At the RPBE level, a (110) slab of cubic Fe3Ir (Fm-3m) shows an adsorption energy of H by RPBE of -0.52 eV, an adsorption energy of N by RPBE of -0.48 eV and an adsorption energy of H less that of N by RPBE of -0.04 eV. At the RPBE level, a (110) slab of half-Heusler ScRhTe shows an adsorption energy of H by RPBE of -0.16 eV.